Calculated properties

r2SCAN meta-GGA run on ruthenium silicide (Ru2Si) [Pnma], free-standing 0.93 nm diameter [010] nanowire, periodic Ru14Si7 cell of 21 atoms, current parallel to the wire at 300 K, weighted by atomic-sphere projections (remark: magnetic here, unlike the bulk, perhaps spuriously; functionals differ widely on its moments; another spin state competes) finished: ballistic conductance fraction at undercoordinated sites = 83.0 %
r2SCAN on HSE06 geometries run on α-Al2O3 [R-3c], defect pair of substitutional Ca on the Al site and substitutional Ge on the Al site (Ca_Al–Ge_Al), charge -1, spin 1/2, about C3 symmetry, nucleus: O with 4 Al at 1.82 to 2.00 Å, 4.23 Å from the atom with the most spin, mean of 3 alike (remark: this charge is never the stable one) finished: ¹⁷O quadrupole coupling constant = 2.06 MHz, integrated spin magnetization in the atom's Voronoi volume = 0.005 electrons
r2SCAN meta-GGA run on V_O defect in amorphous In-Sn oxide, In/Sn = 1/1, 12 potential electron traps sampled, Fermi level at the conduction band bottom (remark: a learned potential made the glass; not checked against measurements) finished: proportion of sites with a stable charge of +2 = 100 %
rev-vdW-DF2 run on reaction Al(CH3)2Cl* → Al(CH3)Cl* + CH3* on Al-terminated θ-CuAl2(001) precovered with 1.1 iPr-amd per nm², 1.83 nm² cell, iPr-amd: N,N'-diisopropylacetamidinate finished: transition-state Al–C bond length for the bond being broken = 2.73 angstrom, modulus of the imaginary harmonic frequency of the transition structure on a rigid slab = 90 cm^-1, net Bader charge of the adsorbate at the transition state = -0.62 e, ZPVE correction to the forward barrier height = 0.01 eV
r2SCAN ΔSCF on r2SCAN+rVV10 geometries run on amorphous SiO2 with 4.1 F per nm², N atom (bonded to 2 C and Hf; one of 3 alike) of intact adsorbed Hf(NEtMe)4, coverage 0.69 per nm² (remark: its lab check passed, but had no case like this; one small patch, and a learned potential made the glass; the surface is metastable, as it has a lower form) finished: E_B(N 1s) (adsorbate-free surface E_vac = 0, calibrated to one experimental line) = 403.35 eV
ωB97M-V/C-PCM//B3LYP-D4 run on the aqueous cleavage of the In-N bond of In(OH)F(H2O)-NHIn(OH)2(H2O) (a cluster model of InN) by HF2⁻, 3 further explicit waters, etchant at 1 mol/L, a path on which the metal first binds the new group (remark: this method missed its lab check; includes the metal's uptake of water; the metal may hold too few waters; forms with a further bridge, which can be much lower, were left out) finished: Gibbs free energy change from the separated reactants to the product complex at 25 °C = -101.1 kJ mol⁻¹
one-shot HSE06 on r2SCAN+rVV10 orbitals and geometries run on substrate-free ZrO2 film with a thickness of 6 cation layers, cut parallel to the (001) plane of the polar Pca21 crystal, polar axis along c, 1×2 cell of 53 Å² with 2 In on Zr sites in the middle layers, 1 O vacancy, and 2 each of OH⁻ added on the positive face and H⁺ on the negative face (remark: not checked against measurements; includes a rearrangement of a face) finished: solution energy per In, taking up bixbyite In2O3 and giving off monoclinic ZrO2 = 0.162 eV per In
PBEsol on HSE06 geometries run on wurtzite AlN [P63mc], Y on Al's site next to interstitial N, charge 0, spin 1/2, about Cs symmetry, nucleus: Al with 4 N at 1.85 to 1.90 Å, 4.41 Å from the atom with the most spin, mean of 2 alike (remark: the isotropic part lacks core polarization) finished: isotropic hyperfine parameter a for ²⁷Al = 4.85 MHz, axial part b of the aluminum-27 hyperfine interaction (A∥ = A_iso + 2b) = 0.73 MHz